Computed values

Ru(chd)(CO)3 adsorbed on Al-terminated RuAl(100) precovered with 6.2 CH3 per nm² (1.61 nm² cell, chd: 1,3-cyclohexadiene) was studied in rev-vdW-DF2, where its nearest-neighbour O_ads–Al_surf distance equals 2.03 Å, its largest Ru-C bond length inside the adsorbate equals 2.25 Å, its max. C-C bond length (adsorbate) equals 1.54 Å and its largest C-O bond length inside the adsorbate equals 1.18 Å.
Within rev-vdW-DF2, CH3O adsorbed on Al-terminated Ni2Al3(10-11) is found to have a nearest-neighbour O_ads–Al_surf distance of 1.93 Å, a largest C-H bond length inside the adsorbate of 1.11 Å and a carbon–oxygen bond length in the adsorbate of 1.44 Å.